Simulation summary

CsDyW2O8 (C2/c) by r2SCAN+rVV10 (remark: 4f moments left out) -> net magnetic moment μ 0.00 μ_B/atom